r²SCAN gives rocksalt YN in Fm-3m, No. 225 (under biaxial strain of +1.6% in the (110) plane) (remark: without LO-TO splitting) an ω_max(Γ) of 203 cm^-1.
MACE-MPA-0 (machine-learned potential) gives LiYbSn in P-6m2, No. 187 (remark: without LO-TO splitting) an ω_max(Γ) of 327 cm^-1.
SevenNet-0 (machine-learned potential) gives CoPd₃Fe₃ in R3m, No. 160 (remark: without LO-TO splitting) an ω_max(Γ) of 274 cm^-1.
HSE gives TaRhCo₄ in F-43m, No. 216 (remark: doubtful; without LO-TO splitting) an ω_max(Γ) of 364 cm^-1.
HSE06+D3(BJ) gives C₅H₅BrNO₄Re in P-1, No. 2 (P = 3 GPa) (remark: without LO-TO splitting) an ω_max(Γ) of 3411 cm^-1.
rVV10 predicts that C20H20AsF6O4S12 in P-1 (at 1 GPa) (remark: without LO-TO splitting) has an ω_max(Γ) of 3091 cm^-1.
GGA-PBEsol gives RuNiSi in P4/nmm, No. 129 (remark: without LO-TO splitting) an ω_max(Γ) of 420 cm^-1.
PET-MAD-S 1.6 (machine-learned potential) gives BaYCu₂Sn₂ in P-3m1, No. 164 (remark: without LO-TO splitting) an ω_max(Γ) of 178 cm^-1.
PET-MAD-S 1.6 (machine-learned potential) predicts that Ag₃In₅ in Cm, No. 8 (remark: without LO-TO splitting) has an ω_max(Γ) of 148 cm^-1.
MACE-MPA-0 (machine-learned potential) gives HfPtIn in P-62m (remark: without LO-TO splitting) an ω_max(Γ) of 188 cm^-1.
GGA-PBEsol predicts that In₆O in R-3m, No. 166 (remark: without LO-TO splitting) has an ω_max(Γ) of 490 cm^-1.
GGA-PBEsol predicts that Ac₂SeH₄ in R-3m, No. 166 (remark: without LO-TO splitting) has an ω_max(Γ) of 1081 cm^-1.
PET-OMat-S (machine-learned potential) predicts that Mg6OsS6O2 in I4/mmm (remark: without LO-TO splitting) has an ω_max(Γ) of 559 cm^-1.
GGA-PBEsol predicts that Al2Si2O7 in P21/c (remark: without LO-TO splitting) has an ω_max(Γ) of 1202 cm^-1.
GGA-PBEsol gives PtPd₄Cu₃ in Pmmm, No. 47 (remark: without LO-TO splitting) an ω_max(Γ) of 238 cm^-1.
PET-MAD-S 1.6 (machine-learned potential) gives CsKSb₃ in Fmmm, No. 69 (remark: without LO-TO splitting) an ω_max(Γ) of 185 cm^-1.